Zr3NbGa2C2 [P-3m1] (P-3m1 order with 17% unlike pairs) was studied in vdW-DF (remark: doubtful: it includes the strain energy of another functional's geometry), where its relative energy E_rel (reference: P3m1 ordering) equals 0.033 meV/atom. Within OFR2, Nb3TiSi2Sn2 [P-6m2] (remark: doubtful: it includes the strain energy of another functional's geometry) is found to have a relative energy E_rel (reference: P3m1 ordering) of 0.071 meV/atom. Ti3VC2P2 [#187] (P-6m2 order with 15% unlike pairs) was studied in TM (remark: doubtful: it includes the strain energy of another functional's geometry), where its relative energy E_rel (reference: P3m1 ordering) equals 4.503 meV/atom. Within MACE-MPA-0 (machine-learned potential), Ta3Nb5N8 [P-6m2] (P-6m2 order with 6% unlike pairs) is found to have a relative energy E_rel (reference: P3m1 ordering) of 0.052 meV/atom. Ta3MoN2 [P-3m1] (P-3m1 order with 12% unlike pairs) was studied in PET-OMAD-S (machine-learned potential), where its relative energy E_rel (reference: P3m1 ordering) equals 3.899 meV/atom. Within HSE06, WTiCrC3 [#187] (P-6m2 order with 0% unlike pairs) (remark: doubtful: it includes the strain energy of another functional's geometry) is found to have a relative energy E_rel (reference: P3m1 ordering) of 1.685 meV/atom. IrCoCu2Al6 [#164] (P-3m1 order with 33% unlike pairs) was studied in optB88-vdW (remark: doubtful: it includes the strain energy of another functional's geometry), where its relative energy E_rel (reference: P3m1 ordering) equals 0.050 meV/atom. Within mBEEF, HfZr3Pb2As2 [P-3m1] (P-3m1 order with 0% unlike pairs) (remark: doubtful: it includes the strain energy of another functional's geometry) is found to have a relative energy E_rel (reference: P3m1 ordering) of 1.133 meV/atom. Within PET-MAD-S 1.6 (machine-learned potential), Hf3TiBi2As2 [#164] (P-3m1 order with 0% unlike pairs) is found to have a relative energy E_rel (reference: P3m1 ordering) of 2.239 meV/atom. Mg4BC [#164] (P-3m1 order with 100% unlike pairs) was studied in PBEsol+D3 (remark: doubtful: it includes the strain energy of another functional's geometry), where its relative energy E_rel (reference: P3m1 ordering) equals 0.050 meV/atom. TiAlN2 [#8] was studied in r2SCAN+rVV10 (remark: doubtful: it includes the strain energy of another functional's geometry), where its relative energy E_rel (reference: P3m1 ordering) equals -84.58 meV/atom. WSSe [#164] was studied in r2SCAN+D3(BJ), where its relative energy E_rel (reference: P3m1 ordering) equals -0.255 meV/atom. Within HSE06, Hf3ZrSb2As2 [#164] (P-3m1 order with 20% unlike pairs) (remark: doubtful: it includes the strain energy of another functional's geometry) is found to have a relative energy E_rel (reference: P3m1 ordering) of 0.014 meV/atom.